DFT (PBEsol) gives Ag3ClF2 (I4/mmm, #139) (remark: doubtful: the cell and its end members may not have kept one structure) an energy relative to the composition-weighted average of AgF and AgCl in their Fm-3m forms of -2.736 meV atom⁻¹. PET-OMAD-S (machine-learned potential) predicts that Al2PAs (Cm, #8) has an E_form of -0.50 eV atom⁻¹. DFT (PBE) gives CoMnSb4 (P2/m, #10) a total magnetic moment per atom of 0.35 Bohr magnetons per atom. DFT (PBE) gives the (0001) α-quartz GeO2 surface (P3_121, #152) (film thickness 7.7 Å) a mean nearest-neighbour (NN) spacing of 1.784 Å, a vertical distance between the film's topmost and bottommost nuclei of 5.627 Å and a shortest interatomic contact of 1.757 Å.